DFT results

crystal & space group & system & method & remark & ΔE_sub [eV] \\
\hline
monoclinic La₂CuSi₂ & C2/m, No. 12 & Ga_Si (3-fold site), 1-in-12 replacement & AM05 & doubtful: it includes the strain energy of another functional's geometry & 0.55 \\